Crystal	Space group	Method	Remark	Result
Hf3TaSiGe	Ama2, No. 40	hybrid DFT (HSE06)	doubtful: it includes the strain energy of another functional's geometry	E_f -0.72 eV/atom
NaLiAuF6	P-31c	SevenNet-l3i5 (machine-learned potential)	-	bulk modulus B 32 GPa